Computed values

CdPd5As (P4/mmm); r2SCAN; Pd 4d partial density of states at the Fermi level per eV per Pd atom: 0.19; Cd 4d partial density of states at the Fermi level per eV per Cd atom: 0.016; As 4s partial density of states at the Fermi level per eV per As atom: 0.048; As 4p partial density of states at the Fermi level per eV per As atom: 0.40
Fr2AuO2 (I4/mmm); r2SCAN+rVV10; Au 5d partial density of states at the Fermi level per eV per Au atom: 0.49; O 2p partial density of states at the Fermi level per eV per O atom: 0.69
YAl8 (Pnma); r2SCAN; Y 4d partial density of states at the Fermi level per eV per Y atom: 0.58; Al 3p partial density of states at the Fermi level per eV per Al atom: 0.23
Ba4PI2Br (P2/m); r2SCAN+rVV10; Ba 5d partial density of states at the Fermi level per eV per Ba atom: 0.75; P 3p partial density of states at the Fermi level per eV per P atom: 0.046; I 5p partial density of states at the Fermi level per eV per I atom: 0.035; Br 4p partial density of states at the Fermi level per eV per Br atom: 0.028
Zn2AuPd2Sc (P-3m1); r2SCAN; Sc 3d partial density of states at the Fermi level per eV per Sc atom: 0.84; Pd 4d partial density of states at the Fermi level per eV per Pd atom: 0.22; Au 5d partial density of states at the Fermi level per eV per Au atom: 0.097; Zn 3d partial density of states at the Fermi level per eV per Zn atom: 0.008
NiRu2B2 (P4/mbm); r2SCAN; Ni 3d partial density of states at the Fermi level per eV per Ni atom: 0.94; Ru 4d partial density of states at the Fermi level per eV per Ru atom: 0.92; B 2p partial density of states at the Fermi level per eV per B atom: 0.093
Sc8GaSn2 (C2/m); r2SCAN; Sc 3d partial density of states at the Fermi level per eV per Sc atom: 1.02; Ga 4s partial density of states at the Fermi level per eV per Ga atom: 0.010; Ga 4p partial density of states at the Fermi level per eV per Ga atom: 0.22; Sn 5s partial density of states at the Fermi level per eV per Sn atom: 0.011; Sn 5p partial density of states at the Fermi level per eV per Sn atom: 0.11
Ir2NiSe4 (Fd-3m); r2SCAN; Ni 3d partial density of states at the Fermi level per eV per Ni atom: 1.12; Ir 5d partial density of states at the Fermi level per eV per Ir atom: 0.46; Se 4p partial density of states at the Fermi level per eV per Se atom: 0.36